Calculated properties

rVV10 run on TaOBr2I (C2/m) (remark: doubtful) finished: mean electron mass = 4.08 electron masses